Simulation summary

Ti5O9 (titanium oxide) (space group No. 1) by r2SCAN+U and HSE06 (remark: signs depend on the cell's orientation) → piezoelectric coefficient e11 -0.12 C m⁻², piezoelectric coefficient e12 -0.61 C m⁻², piezoelectric coefficient e13 0.37 C m⁻², piezoelectric coefficient e14 -0.06 C m⁻², piezoelectric coefficient e15 -0.72 C m⁻², piezoelectric coefficient e16 -0.75 C m⁻²
Hf3GeO8 (space group No. 121) by r²SCAN (remark: signs depend on the cell's orientation) → piezoelectric coefficient e14 2.69 C m⁻², piezoelectric coefficient e36 0.74 C m⁻²
ZnTiNb2O8 (zinc titanium niobium oxide) (space group No. 3) by r²SCAN (remark: signs depend on the cell's orientation) → piezoelectric coefficient e14 2.13 C m⁻², piezoelectric coefficient e16 -0.05 C m⁻², piezoelectric coefficient e21 0.00 C m⁻², piezoelectric coefficient e22 0.16 C m⁻², piezoelectric coefficient e23 0.27 C m⁻², piezoelectric coefficient e25 0.78 C m⁻²
silver gallium oxide (AgGaO2) (space group No. 122) by r²SCAN (remark: signs depend on the cell's orientation) → piezoelectric coefficient e14 0.36 C m⁻², piezoelectric coefficient e36 0.33 C m⁻²
ZnMnGa4Se8 (space group P-4) by r2SCAN+rVV10 and HSE06 (remark: signs depend on the cell's orientation) → piezoelectric coefficient e14 0.07 C m⁻², piezoelectric coefficient e15 0.02 C m⁻², piezoelectric coefficient e31 0.00 C m⁻², piezoelectric coefficient e36 0.11 C m⁻²
Ca(SCN)2·4H2O (space group P3221) by r2SCAN+rVV10 and r2SCAN (remark: signs depend on the cell's orientation) → piezoelectric coefficient e11 -0.02 C m⁻², piezoelectric coefficient e14 0.00 C m⁻²
Pb2Se5 (lead selenide) (space group No. 1) by r2SCAN+rVV10 and r2SCAN (remark: signs depend on the cell's orientation) → piezoelectric coefficient e11 1.90 C m⁻², piezoelectric coefficient e12 0.74 C m⁻², piezoelectric coefficient e13 0.83 C m⁻², piezoelectric coefficient e14 -0.03 C m⁻², piezoelectric coefficient e15 0.02 C m⁻², piezoelectric coefficient e16 -0.54 C m⁻²
Ag2In2SiSe6 (space group No. 9) by r2SCAN+rVV10 and r2SCAN (remark: signs depend on the cell's orientation) → piezoelectric coefficient e11 0.04 C m⁻², piezoelectric coefficient e12 -0.05 C m⁻², piezoelectric coefficient e13 -0.14 C m⁻², piezoelectric coefficient e15 0.00 C m⁻², piezoelectric coefficient e24 0.11 C m⁻², piezoelectric coefficient e26 -0.12 C m⁻²
BiGa2Al(BO3)4 (space group No. 5) by r²SCAN (remark: signs depend on the cell's orientation) → piezoelectric coefficient e14 0.21 C m⁻², piezoelectric coefficient e16 -0.04 C m⁻², piezoelectric coefficient e21 -0.42 C m⁻², piezoelectric coefficient e22 0.53 C m⁻², piezoelectric coefficient e23 -0.02 C m⁻², piezoelectric coefficient e25 0.16 C m⁻²
sodium ditungstate (Na2W2O7) (space group No. 36) by r²SCAN (remark: signs depend on the cell's orientation) → piezoelectric coefficient e15 -1.23 C m⁻², piezoelectric coefficient e24 1.11 C m⁻², piezoelectric coefficient e31 1.28 C m⁻², piezoelectric coefficient e32 -0.35 C m⁻², piezoelectric coefficient e33 -2.17 C m⁻²
tungsten sulfoselenide (WSeS) (space group No. 187) by r2SCAN+rVV10 and r2SCAN (remark: signs depend on the cell's orientation) → piezoelectric coefficient e22 0.00 C m⁻²
ZnSnSbP (space group No. 9) by r2SCAN+rVV10 and r2SCAN (remark: signs depend on the cell's orientation) → piezoelectric coefficient e31 0.07 C m⁻², piezoelectric coefficient e32 -0.05 C m⁻², piezoelectric coefficient e33 -0.01 C m⁻², piezoelectric coefficient e35 -0.02 C m⁻²
Sr2ZnBiSb (space group Cmc21) by r2SCAN+rVV10 and r2SCAN (remark: signs depend on the cell's orientation) → piezoelectric coefficient e15 -0.04 C m⁻², piezoelectric coefficient e24 -0.28 C m⁻², piezoelectric coefficient e31 -0.14 C m⁻², piezoelectric coefficient e32 -0.54 C m⁻², piezoelectric coefficient e33 0.82 C m⁻²
MgSc2VO6 (magnesium scandium vanadium oxide) (space group No. 1) by r2SCAN+U and HSE06 (remark: signs depend on the cell's orientation) → piezoelectric coefficient e21 0.22 C m⁻², piezoelectric coefficient e22 -0.17 C m⁻², piezoelectric coefficient e23 0.06 C m⁻², piezoelectric coefficient e24 0.26 C m⁻², piezoelectric coefficient e25 -0.06 C m⁻², piezoelectric coefficient e26 -0.21 C m⁻²
Mg3CdTe4 (magnesium cadmium telluride) (space group No. 215) by r2SCAN+rVV10 and r2SCAN (remark: signs depend on the cell's orientation) → piezoelectric coefficient e14 0.14 C m⁻²
wurtzite-derived Zn3MoN4 by r²SCAN (remark: signs depend on the cell's orientation) → piezoelectric coefficient e15 0.12 C m⁻², piezoelectric coefficient e24 0.29 C m⁻², piezoelectric coefficient e31 0.34 C m⁻², piezoelectric coefficient e32 0.24 C m⁻², piezoelectric coefficient e33 -0.65 C m⁻²